crystal; symmetry; functional; density of states N(E) averaged over approximately E_F ± 0.4 eV [states/eV per atom]
Ta4RhAu3; No. 139; rev-vdW-DF2; 0.664